Simulation summary

BeCuAuSiSe₄ (I4̄, tetragonal) by HSE06 => density 6.051 g/cm³, average nearest-neighbor distance 2.342 Å, cell length a 5.346 Å, lattice parameter c 11.78 Å, average nearest-neighbor distance around Cu (CN = 4) 2.437 Å, average nearest-neighbor distance around Au (CN = 4) 2.573 Å